Computed values

Task: estimate the hybrid DFT (HSE06) result for Ge (0 0 1) (H-terminated 14.4 Å slab).
Answer: electron affinity 3.6 eV